Simulation summary

MgTaRh2 (space group P4/mmm), (110) surface plane, 8.6 Å film by DFT (PBEsol) → mean density of states in a window of roughly ±0.2 eV centred on E_F 0.605 states/eV per atom
Zr4NS (space group I41md), (110) surface plane, 8.4 Å film by DFT-LDA → mean density of states in a window of roughly ±0.2 eV centred on E_F 0.975 states/eV per atom
W2Mo9 (space group C2/m), (001) surface plane, 10.9 Å film by SOGGA → mean density of states in a window of roughly ±0.2 eV centred on E_F 0.707 states/eV per atom
SrMg2Zn2 (space group I4/mmm), (100) surface plane, 11.0 Å film by hybrid DFT (HSE06) → mean density of states in a window of roughly ±0.2 eV centred on E_F 0.492 states/eV per atom
TaSn2 (space group Fddd), (010) surface, 9.8 Å film by DFT (PBEsol) → mean density of states in a window of roughly ±0.2 eV centred on E_F 0.663 states/eV per atom
Sc6PAs5 (space group C2/m), (010) surface plane, 5.7 Å film by DFT-LDA → mean density of states in a window of roughly ±0.2 eV centred on E_F 0.514 states/eV per atom
Sr2Ag (space group I4/mcm), (101) surface, 10.5 Å film by DFT (r2SCAN) → mean density of states in a window of roughly ±0.2 eV centred on E_F 0.867 states/eV per atom
Sc4PtCu2Ga (space group R-3m), (10-10) surface plane, 6.6 Å film by vdW-DF3-opt2 → mean density of states in a window of roughly ±0.2 eV centred on E_F 0.768 states/eV per atom
Ti3Ge2 (space group P4/mbm), (100) surface plane, 6.7 Å film by MS0 → mean density of states in a window of roughly ±0.2 eV centred on E_F 1.200 states/eV per atom
SrIrGe3 (space group I4mm), (100) surface, 11.1 Å film by DFT (r2SCAN) → mean density of states in a window of roughly ±0.2 eV centred on E_F 0.398 states/eV per atom
BaSrCuGe (space group R3m) by hybrid DFT (HSE06) → mean density of states in a window of roughly ±0.2 eV centred on E_F 0.558 states/eV per atom, Fermi velocity averaged over the Fermi surface 3.650 10⁵ m/s
ordered Si1.5Ge0.5C (space group Pmn21), (110) surface plane, 8.9 Å film by DFT (r2SCAN) → mean density of states in a window of roughly ±0.2 eV centred on E_F 0.165 states/eV per atom
NbS2 (space group P-6m2), 2D sheet, 2 layers by r2SCAN+rVV10 → mean density of states in a window of roughly ±0.2 eV centred on E_F 0.887 states/eV per atom
Ni3In4 (space group C2/m) by HISS → mean density of states in a window of roughly ±0.2 eV centred on E_F 0.355 states/eV per atom
TiCoAl (space group Cmcm) by optB86b-vdW → mean density of states in a window of roughly ±0.2 eV centred on E_F 0.722 states/eV per atom
Sr3Cu2Sn4 (space group C2/m), (110) surface plane, 8.5 Å film by vdW-DF-cx → mean density of states in a window of roughly ±0.2 eV centred on E_F 0.663 states/eV per atom